DFT results

Crystal, Symmetry, System, Method, Remark, Result
trigonal FrCsAg₂Te₂, "P3̄m1, No. 164", -, DFT-HSE06, -, frequency of the lowest Γ-point optical mode (negative values denote imaginary frequencies) 32.47 cm-1
trigonal NbW₂Mo₂C₅, "P3m1, No. 156", -, MACE-MPA-0 (machine-learned potential), -, frequency of the lowest Γ-point optical mode (negative values denote imaginary frequencies) 68.60 cm-1
orthorhombic Pt₂CdZn, "Pmmm, No. 47", -, PET-OMAD-S (machine-learned potential), -, bulk modulus B0 168 GPa
tetragonal PbMg₂H₆, "P4/mmm, No. 123", -, LAK, -, formation energy per atom 0.01 eV per atom
orthorhombic Au₄CuSn, "Cmmm, No. 65", -, rev-vdW-DF2, -, D(E) averaged from about 0.2 eV below to about 0.2 eV above EF 0.304 states/eV per atom
trigonal YSc₂S₃, "P3̄m1, No. 164", -, DFT-HSE06, -, D(E) averaged from about 0.2 eV below to about 0.2 eV above EF 0.429 states/eV per atom; VRH shear modulus G 54.02 GPa; Young's modulus E in the Hill approximation 138.5 GPa; elastic stiffness c11 173.7 GPa; elastic stiffness c12 57.70 GPa; elastic stiffness c13 86.44 GPa
tetragonal Ti₂Co₃NiAl₆, "I4mm, No. 107", under 3 GPa, PET-OMAD-S (machine-learned potential), -, frequency of the lowest Γ-point optical mode (negative values denote imaginary frequencies) 153.8 cm-1
orthorhombic Cd₃HgS₂Se₂, "Pmm2, No. 25", -, mBEEF, -, electron band mass 0.10 m0
tetragonal Nb₃Mo₂Pd, "P4/mmm, No. 123", -, PET-MAD-S 1.6 (machine-learned potential), -, bulk modulus B0 175 GPa
Sr2BaPbS4, P2/m, -, DFT-r2SCAN, -, average Ba-site bond length (6 nearest neighbors) 3.126 Å
rhombohedral Co₃Ag₃O₄, "R3̄m, No. 166", -, PBEsol+DMFT, not the ground state, highest long-lived on-site d-electron moment in the paramagnetic (PM) phase 2.686 μB; largest instantaneous d-shell magnetic moment 2.751 μB
hexagonal TiNbCAs, "P6₃mc, No. 186", -, DFT-HSE06, -, theoretical band gap 0.00 eV